{"formula": "ZrIBr2", "sg": "Ama2, orthorhombic", "case": "chlorine substituting for iodine (Cl_I), 1 of 8 replaced", "xc": "TM", "remark": "doubtful: the cells may differ in a second way, such as a distortion that only some of them made, so their differences needn't come from the stated change", "mean density of states in a window of roughly ±0.4 eV centred on EF [states/eV per atom]": 0.463}
{"formula": "VTiZrN3", "sg": "P3m1, trigonal", "case": "tantalum substituting for zirconium (Ta_Zr), 1 of 4 replaced", "xc": "r²SCAN", "remark": "doubtful: the cells may differ in a second way, such as a distortion that only some of them made, so their differences needn't come from the stated change", "mean density of states in a window of roughly ±0.4 eV centred on EF [states/eV per atom]": 0.448}
{"formula": "Mg8Au3Sn2", "sg": "Cmmm", "xc": "TM", "mean density of states in a window of roughly ±0.4 eV centred on EF [states/eV per atom]": 0.310}
{"formula": "GaZnIr2", "sg": "Fm-3m, cubic", "case": "cadmium substituting for gallium (Cd_Ga), 1 of 8 replaced", "xc": "r²SCAN", "mean density of states in a window of roughly ±0.4 eV centred on EF [states/eV per atom]": 0.311}
{"formula": "Ni2VSi3", "sg": "P-4m2, tetragonal", "case": "titanium substituting for vanadium (Ti_V), 1 of 4 replaced", "xc": "GGA-PBEsol", "mean density of states in a window of roughly ±0.4 eV centred on EF [states/eV per atom]": 0.568}
{"formula": "CuSr2O2ClBr", "sg": "I4mm, tetragonal", "case": "lanthanum substituting for strontium (La_Sr) (site 1 of 2), 1 of 10 replaced", "xc": "AM05+U", "mean density of states in a window of roughly ±0.4 eV centred on EF [states/eV per atom]": 0.099}
{"formula": "Ga5IrTi", "sg": "P4/mmm, tetragonal", "xc": "r²SCAN", "mean density of states in a window of roughly ±0.4 eV centred on EF [states/eV per atom]": 0.420}
{"formula": "Sn2In7Ag3", "sg": "P3m1, trigonal", "case": "neutral hydrogen at an interstitial site (H_i), calculated in a cell of 36 atoms", "xc": "N12", "mean density of states in a window of roughly ±0.4 eV centred on EF [states/eV per atom]": 0.388}